Calculations on the initial uptake of AlCl3 after the inhibitor (dimethylamino)trimethylsilane (100 Pa; a full layer wherever it stays) on bare W(110) vs. a-SiO2 (4.1 OH/nm²) (precursor partial pressure 10 Pa) with transition-state theory on rev-vdW-DF2//r²SCAN+rVV10 (no better than guessing on published processes) (remark: this method missed its lab check on sticking probabilities; first steps on ideal surfaces, not a film's selectivity; one patch of a glass that a learned potential made; the reference surface relaxed to a lower form; the slab has a lower form; this approach missed its lab check on selectivity; uptake on SiO2 may be too high; uptake on W(110) is rough) yield a log10[uptake rate on W(110) / uptake rate on SiO2] at 150 °C of 11.1 and a log10[uptake rate on W(110) / uptake rate on SiO2] at 250 °C of 9.9.